First-principles data

At the r²SCAN+rVV10//rev-vdW-DF2 level, WO2Cl2 on the Si-terminated tetragonal WSi2(112) surface at an initial W coverage of 18.5 atoms/nm² (surface cell area 1.24 nm²) (remark: the same calculation in rev-vdW-DF2 missed its lab check on clean surfaces; the surface itself rearranges; an adsorbed state may be short-lived; it may split as it lands; the layer is metastable) shows an E_ads (negative if bound) of -8.59 eV.
According to binary-encounter-Bethe (BEB) theory on Hartree-Fock orbitals with an ωB97M-V threshold, gaseous SiCl3(hfac) (name: trichloro(hexafluoroacetylacetonato)silane) (remark: not checked against measurements) has an electron-impact total ionization cross section (TICS) at 100 eV of 24.9 Å², an electron-impact total ionization cross section (TICS) at 200 eV of 21.6 Å², an electron-impact total ionization cross section (TICS) at 500 eV of 13.6 Å² and an electron-impact total ionization cross section (TICS) at 1000 eV of 8.51 Å².
At the r²SCAN level, an O atom (bonded to 1 Ga and 3 Zn; to 1 Ga and 2 Zn without the defect; 3.91 Å from the defect) at an O vacancy (charge +2; the missing O was bonded to 1 Ga and 2 Zn; nearest metals Zn at 1.9 Å, Ga at 2.2 Å, Zn at 2.6 Å, Ga at 3.2 Å and Ga at 3.9 Å) in amorphous oxide of Ga and Zn in the atomic ratio 1:2 (remark: such values missed their lab check; a learned potential made the glass; includes a lasting rearrangement of the glass) shows a C_Q(¹⁷O) of -2.95 MHz and an electric field gradient asymmetry parameter of 0.34.
At the harmonic transition-state theory on r²SCAN+rVV10//rev-vdW-DF2 level, Si2Cl6* → 2 SiCl3* on Si-terminated TaSi2(10-12) with 6.5 CH3/nm² preadsorbed (surface cell area 1.53 nm²) (remark: the same calculation in rev-vdW-DF2 missed its lab check on clean surfaces' barriers; the surface itself rearranges; the barrier may be too low, as DFT didn't follow the whole path; may be too fast, as any rise to the separated fragments isn't counted) shows a log10 of the rate constant of the forward reaction in s⁻¹ at 200 °C of -11.5, a log10 of the rate constant of the forward reaction in s⁻¹ at 300 °C of -7.0, a log10 of the rate constant of the forward reaction in s⁻¹ at 400 °C of -3.8 and a common logarithm of the reaction probability per surface collision from the gas phase at 300 °C, layer blocking not included of -19.4.
According to r²SCAN on r²SCAN+rVV10 geometries, intact adsorbed CF2 on bare, unpassivated (0001) surface of the α polymorph of Al2O3 (adsorption density 0.73 nm⁻²) (remark: at best metastable, as a reacted form is lower) has an E_vac(with adsorbate) − E_vac(without adsorbate) of -0.09 eV.
According to r²SCAN, interstitial Cl in HfN (Fm-3m) (most stable site, Cl takes a site of N and pushes that atom out, Cl next to 4 N and 6 Hf, host N displaced off the lattice sites, Cl taken from Cl2 gas) (remark: not checked against measurements; the small cell strains the interstitial, raising its energy) has an E_sol (no ZPE) of 7.35 eV and a solution energy E_sol including zero-point energy of 7.40 eV.
At the PW6B95-D3(BJ)//ωB97X-D3(BJ) level, the gas-phase protolysis Pt(MeCp)(CH3)F2 + HF → Pt(MeCp)F3 + CH4 (remark: the same calculation in ωB97M-V missed its lab check on activation energies) shows a Δ‡H at 298 K (singlet PES, referenced to separated reactants) of 156.1 kJ/mol.
According to r²SCAN, Hf at the La position complexed with Y at the La position in A-type lanthanum oxide (+1 charge state, on the oxygen site with 4 lanthanum neighbors between 2.37 and 2.45 Å) has an average Bader charge of 2 La atoms 3.6 Å from the defect center of 2.09 e, a Bader charge on a single La atom at 3.9 Å from the defect centre of 2.08 e, a Bader charge on a single La atom at 4.0 Å from the defect centre of 2.08 e, a Bader charge on a single La atom at 4.3 Å from the defect centre of 2.09 e, a Bader charge on a single La atom at 4.4 Å from the defect centre of 2.09 e and a Bader charge on a single O atom at 4.5 Å from the defect centre of -1.37 e.
At the GGA-PBEsol level, a single V adatom on Ag(111) (remark: the same calculation in r2SCAN+rVV10 missed its lab check on barriers) shows a hopping barrier along the easiest diffusion direction of 0.036 eV.
At the r²SCAN level, an O atom (bonded to 1 In and 2 Ga; 2.02 Å from the defect) at interstitial H (charge +1; as a hydroxyl; nearest metals In at 2.5 Å, Ga at 2.7 Å, In at 2.7 Å, In at 2.8 Å and Ga at 2.9 Å) in amorphous oxide of In and Ga in the atomic ratio 1:1 (remark: such values missed their lab check; a learned potential made the glass) shows a C_Q(¹⁷O) of 4.08 MHz and an electric field gradient asymmetry parameter of 0.46.
According to HSE, Al on Zr's site next to W on Hf's site in HfZrO4 (Pc) (an ordered alloy, in its lowest form at each charge) (remark: the supercell may bias an open shell's anisotropy; its two charges lie on unlike sites or axes; not checked against measurements) has a Fermi level above EV at which the stable charge state changes between +1 and 0, for a hydrostatic volume change of -1.5% of 3.339 eV, a (+1/0) charge transition level above the VBM at -2% biaxial strain in the (001) plane of 3.268 eV, a Fermi level above EV at which the stable charge state changes between +1 and 0, at -1% strain under uniaxial stress along [100] of 3.266 eV and a Fermi level above EV at which the stable charge state changes between +1 and 0, at +1% strain under uniaxial stress along [100] of 3.455 eV.
According to optB88-vdW//rev-vdW-DF2, the dissociation of adsorbed CC(O)O to adsorbed CO2 and C on the Ru(10-15) surface with atomic oxygen preadsorbed at a coverage of 14.8 nm⁻² (surface cell area 1.35 nm²) (remark: the same calculation in rev-vdW-DF2 missed its lab check on clean surfaces' barriers; the layer rearranges into a higher form than its reference, and a lower one may exist; the search may have missed a lower arrangement of the layer; it binds differently on the clean surface) has a transition-state destabilisation relative to the clean surface, both energies referenced to the gas (positive = less stable) of 3.11 eV.
At the HSE06 on r²SCAN geometries level, an In atom (bonded to 4 O and 1 H; to 5 O without the defect; 1.92 Å from the defect) at interstitial H (charge -1; as H on metal; nearest metals Ga at 1.8 Å, In at 1.9 Å, Ga at 2.8 Å, Ga at 3.0 Å and Zn at 3.2 Å) in amorphous In-Ga-Zn-O (In:Ga:Zn = 1:4:1) (remark: such values missed their lab check, which had only other elements; a learned potential made the glass; usually not the lowest form at this charge) shows a ¹¹⁵In nuclear quadrupole coupling constant (C_Q) of 165 MHz.
At the HSE06 on r²SCAN geometries level, an O atom (bonded to 2 Ga and 1 Zn; 3.97 Å from the defect) at interstitial H (charge -1; as H on metal; nearest metals Zn at 1.6 Å, Ga at 1.7 Å, Ga at 3.5 Å, In at 3.5 Å and In at 3.6 Å) in amorphous In-Ga-Zn-O (In:Ga:Zn = 1:1:2) (remark: such values missed their lab check; a learned potential made the glass; usually not the lowest form at this charge) shows a C_Q(¹⁷O) of 5.03 MHz.
At the r²SCAN+rVV10 on rev-vdW-DF2 geometries level, an ordered monolayer of the alcohol C8H18O (R-OH → RO* + ½ H2, R = octyl) on unmodified copper (100) (remark: this kind of calculation missed its lab check) shows a grafting density giving the lowest per-molecule energy (of 3.94, 4.51 and 5.26) of 5.26 molecules/nm².
At the HSE level, La at the Zr position complexed with N at the O position in m-zirconia (ground-state structure at each charge state q) (remark: not checked against measurements) shows a relaxation volume ΔV_rel of the +1 charge state, Fermi energy at the valence band edge of 16.2 Å^3 and a relaxation volume of the defect with charge +1, electron chemical potential at the CBM of 15.6 Å^3.
At the ωB97M-V/SMD//B3LYP-D4 with no outer waters and a literature proton hydration energy level, the 0/−1 couple [VOF(OH)(H2O)3]/[VF(OH)3(H2O)]⁻ in water, with H2O released (remark: this method missed its lab check; the method's mean absolute error on like measurements is 0.49 V) shows a standard reduction potential on the SHE scale of 0.13 V.
At the PBEsol ΔSCF on r²SCAN+rVV10 geometries level, a C atom (in C6H16HfN2; bonded to 3 H and N; one of 2 alike) of the adsorbed product of the step O-H* + O-Hf(NEtMe)3* → (O)2Hf(NEtMe)2* + HNEtMe (earlier: Hf(NEtMe)4 binds at O-H and loses NEtMe as HNEtMe) on a-InGaZnO4 (6.9 OH/nm²) (adsorption density 0.86 nm⁻²) (remark: not checked against measurements; one small patch, and a learned potential made the glass; the surface is metastable, as it has a lower form; the product may have lower forms) shows a core-level C 1s binding-energy shift relative to C bonded to 3 H and N in gaseous Hf(NEtMe)4, a mean over 4 such atoms of -0.03 eV.
According to RPBE, a Si dangling bond (backed by two Si and one O) near the interface of HfSiO4 on Si(001) (0.7 Å into the Si from interface 1, the upper (001) face of Si against HfSiO4, total charge 0, reaction: among the atoms of Si• + HCl, a step that breaks O-Hf and O-H and forms Si-H and Si-Cl) (remark: one path at one site in one model; a more direct path may be much lower; not checked against measurements) has a reverse reaction barrier of 1.11 eV.
According to binary-encounter-Bethe (BEB) theory on G0W0 levels//ωB97X-D3(BJ), gaseous BHEt2 (name: diethylborane) (remark: this method missed its lab check) has a σ_max (total electron-impact ionization) of 14.7 Å².
According to r²SCAN+rVV10 with HSE06 band edges + a hydrogenic model with r²SCAN's band mass, Se on Sb's site in Al2SbAs (P-4m2) (an ordered alloy) (remark: spin-orbit coupling matters here, and is left out; this method missed its lab check) has a (0/+) level relative to the valence band maximum of 1.31 eV and a (0/+) level's depth below the conduction band minimum of 0.02 eV.
At the optB88-vdW//rev-vdW-DF2 level, the reaction Ru(CH3C(O)CHC(CH2)O)(acac)* → Ru(acac)* + CH3C(O)CHC(CH2)O* on Al/Ru-terminated RuAl(110) (acac: acetylacetonate) (remark: this method puts whole depositions too far uphill) shows an energy change of the surface reaction, each species adsorbed on its own of -0.45 eV.
At the PBEsol at r²SCAN's lattice level, a Ga antisite on the As site complexed with O at the As position in gallium arsenide (GaAs) (Cs geometry, charge q = -1) shows a ⟨d(O–Ga)⟩ (defect O, 3 neighbors, 64-site cell, 1 k-point) of 2.021 Å.
At the HSE06 on r²SCAN+rVV10 geometries level, the tetragonal (P42/nmc) phase of ZrO2 doped with Nd on 6.25% of cation sites, with 1.56% of the O sites vacant for charge compensation (polar-phase (001) in-plane lattice, ε∥ = 0%, this phase in its lowest-energy epitaxial orientation, single quasirandom Zr30Nd2O63 supercell) (remark: not checked against measurements; 4f levels left out) shows a highest occupied level relative to that of the polar Pca2_1 film, aligned at the anions of -0.08 eV and a conduction band minimum relative to that of the polar Pca21 film (aligned at the anions) of 0.68 eV.
At the RPBE//r²SCAN+rVV10 level, the etch step Br2(g) → Br (held as an anion, near the surface but with no covalent bond to it) + Br (on the site's own Si and its neighbour Si), with the surface's Si-Si (the named bond) parted (the first reaction of Br2 near the Si-Si chain bond of (*Si)(*SiH)SiBr2; once the site has reacted with 1 HBr) on Si(110) with a monolayer of H (one on each outermost Si atom) (1.25 nm² surface cell) (remark: not checked against measurements) shows an energy of adsorption before reaction (negative = favourable) of 0.05 eV and a product energy relative to the separated reactants of 0.80 eV.
At the rev-vdW-DF2//r²SCAN+rVV10 level, the ligand transfer Cl* + Zn(CH3)2 → CH3* + ZnCl(CH3), which hands CH3 to a top Cu atom (originally bonded to 3 Cl) on CuCl(110) surface (1.60 nm² surface cell) (remark: not checked against measurements; the whole slab distorted, so it may not be the real surface) shows an adsorption energy of the reactant in the initial state, negative when bound of -0.47 eV, a reaction energy with products still adsorbed, relative to the separated reactants of -0.32 eV and a ΔEr between separated reactants and separated products, surface in its lowest-lying structure found of 0.09 eV.
At the RPBE level, a single In adatom on Os(0001) (remark: the same calculation in r2SCAN+rVV10 missed its lab check on metal adatoms) shows an adatom binding energy relative to the free atom (negative = bound) of -2.700 eV.
At the PBEsol ΔSCF on r²SCAN geometries level, a Si atom (bonded to 3 O at 1.61 to 1.67 Å and 1 Si at 2.41 Å; 1.5 Å from the defect's centre; 4.2 Å into the amorphous SiO2 from the electrode's outer plane) at an O vacancy (4.1 Å into the amorphous SiO2 from the electrode's outer plane) in a stack of a-HfO2/a-SiO2 between TiN(001) electrodes with 1.7 extra O atoms per nm² (remark: atoms' shifts narrowly missed their lab check; one small model of the interface; the stack has a lower, rebuilt form; the frozen core made Si's shifts 12% too large in test molecules) shows a change in the same atom's Si 2p binding energy on introducing the defect of -0.68 eV, an initial-state term of ΔEB(Si 2p) relative to the same atom in the defect-free model of -0.17 eV and a final-state contribution to the Si 2p core-level shift relative to the same atom without the defect of -0.51 eV.
At the DD-PBE0 on HSE06 geometries level, substitutional B complexed with substitutional Be in carbon (C) (Fd-3m) (charge 0, spin 1/2, about Cs symmetry, nucleus: C with 4 C at 1.53 to 1.56 Å, 2.43 Å from the atom with the most spin) (remark: probably depends on the cell's size) shows an isotropic HFCC for ¹³C of 10.7 MHz, a dipolar part of the ¹³C hyperfine interaction, (A∥ − A_iso)/2 of 4.42 MHz and a site spin magnetisation (Voronoi-cell integration) of 0.030 electrons.
At the r²SCAN-D4//ωB97X-D3(BJ) level, the reaction of Ga(CH3)2(NH2) with NH3 to form Ga(CH3)(NH2)2 and CH4 in the gas phase (remark: the same calculation in ωB97M-V missed its lab check on activation energies) shows a Δ‡H at 298 K (singlet PES, referenced to separated reactants) of 73.4 kJ/mol.
According to HSE06 on r²SCAN geometries, an O atom (bonded to 3 In; 3.20 Å from the defect) at interstitial H (charge +1; as a hydroxyl; nearest metals In at 2.6 Å, In at 2.6 Å, In at 2.7 Å, In at 2.7 Å and In at 2.8 Å) in amorphous In-Ga-Zn-O (In:Ga:Zn = 5:1:3) (remark: such values missed their lab check; a learned potential made the glass) has a C_Q(¹⁷O) of 5.46 MHz.
According to PBEsol on HSE06 geometries, Y at the Hf position complexed with Y at the Hf position in ferroelectric orthorhombic hafnium oxide (charge -1, spin 1/2, about C1 symmetry, nucleus: Hf with 7 O at 2.05 to 2.21 Å, 2.15 Å from the atom with the most spin) (remark: this charge is never the stable one; the electron may be partly the host's own; the isotropic part lacks core polarization) has a ¹⁷⁷Hf Fermi contact hyperfine interaction of -15.2 MHz and a ¹⁷⁷Hf anisotropic hyperfine parameter b (A∥ = a + 2b) of 0.43 MHz.